Computed values

Calculations on the arsenic–arsenic complex (As_Ga–As_Ga) in ZB GaAs (charge +2, atom: As with 4 As at 2.47 to 2.51 Å, part of the defect) with r2SCAN ΔSCF (remark: such values missed their lab check; one k-point can split like atoms by about 0.3 eV) yield an As 3d initial-state CLS vs. defect-free bulk of 1.89 eV.
Calculations on manganese at the aluminum position in rhombohedral AlLaO3 (R-3c) (net spin moment: 4 μB for charge 0, 5 μB for charge -1) with DFT (r2SCAN) (remark: such values missed their lab check) yield an E(q = 0, R_eq of q = -1) − E(q = 0, R_eq of q = 0) of 1.26 eV, a Huang–Rhys factor for lattice relaxation after the charge-state change -1 → 0, evaluated in charge state 0 of 32, an effective phonon energy ħΩ in charge state 0, along the 0/-1 configuration coordinate of 34 meV, an E(q = -1, R_eq of q = 0) − E(q = -1, R_eq of q = -1) of 1.26 eV, a Huang–Rhys factor for lattice relaxation after the charge-state change 0 → -1, evaluated in charge state -1 of 32 and an effective phonon energy ħΩ in charge state -1, along the 0/-1 configuration coordinate of 33 meV.
With ωB97M-V/SMD//B3LYP-D4, we obtain for the aqueous Si(GeH3)(OH)2-GeH3 + HF reaction (Si–Ge cleavage, SiGe cluster model) (1 M etchant, 4 more waters treated explicitly, associative channel) (remark: this method missed its lab check) an electronic energy of the post-reaction complex with respect to the separated reactants of -150.7 kJ/mol.
With ωB97X-D3(BJ), we obtain for the (EtCp)Rh(CO)2 + PH3 gas-phase protolysis to Rh(PH2)(CO)2 + EtCpH (EtCpH: 1-ethylcyclopentadiene) a reaction entropy ΔS_r (298 K, 1 bar) of 43.6 J/(mol K) and a ΣZPE(products) − ΣZPE(reactants) of 4.4 kJ/mol.
Calculations on one Kr atom in amorphous-phase Ga2O3 (at rest in the deepest energy well of a single cell, centered 2.22 Å from the closest atom of the undisturbed matrix, with a closest contact of 2.75 Å between Kr and O) with r2SCAN+rVV10 (remark: a learned potential made the glass) yield a q_Bader(Kr) of 0.01 e, a maximum displacement d_max of any glass atom of 0.53 Å and a strain energy E_strain of the host glass of 0.59 eV.
With r2SCAN+rVV10, we obtain for a shorted capacitor of tetragonal (P4mm) BaTiO3 (001) on SrO-ended SrRuO3(001) and under Ag(001) (17 cation planes with TiO2 terminal layers, cubic perovskite SrRuO3 plus fcc Ag taking the film's in-plane lattice constant, abrupt single-domain, negative polarization bound charge at the top interface) (remark: not checked against measurements; carriers spilled into the film in r2SCAN+rVV10, so barriers and fields reflect a pinned band edge, not the interface) a mid-film out-of-plane polarization as a fraction of the bulk value of 104 %.
Calculations on a Ga atom (bonded to 4 O at 1.80 to 1.91 Å; 4.6 Å from the defect's centre; 4.5 Å into the amorphous InGaZnO4 from the interface) at an O vacancy with added H (charge +3; 1.6 Å into the amorphous InGaZnO4 from the interface) in a stack of amorphous InGaZnO4 with an amorphous Al2O3 overlayer with r2SCAN ΔSCF on HSE06 geometries (remark: atoms' shifts narrowly missed their lab check; one small model of the interface; includes a wider rearrangement of the stack; an unsure alignment; atoms move off their sites; the passivant doesn't stay bonded at the defect) yield a Ga 2p BE shift (reference: mean peak position inside the amorphous InGaZnO4, defect absent) of 0.83 eV.
With rev-vdW-DF2, we obtain for H2O2(ad) → 2 OH(ad) on Ir(111) (CH2CHCH2 precoverage: 2.9 nm⁻²) (periodic surface cell of 1.03 square nanometres) (remark: not checked against measurements) a ΔE_rxn (species adsorbed separately) of -2.64 eV.